Simulation summary

Crystal; Case; Method; Remark; Result
fluorine substituting for oxygen in amorphous InGaZnO4 with a low density of 4.75 g/cm³; O site, original bond lengths 1.82 Å (Ga), 2.15 Å (In), 2.16 Å (In); HSE06 (relaxed in HSE06); "a learned potential made the glass; not checked against measurements; one site in one model; includes a lasting rearrangement of the glass"; (+/−) CTL below the CBM 0.03 eV
an interstitial O2 molecule in amorphous In-Zn oxide (In:Zn = 1:1); at a site beside a void where it rests at charge 0 as a triplet O2 molecule, with O bonded to no metal, and O bonded to no metal; DD-PBE0; "a learned potential made the glass; not checked against measurements, and a related check on crystals missed; one site in one model"; "(0/2−) CTL below the CBM 1.31 eV; (0/−) CTL below the CBM 2.37 eV; (−/2−) CTL below the CBM 0.25 eV"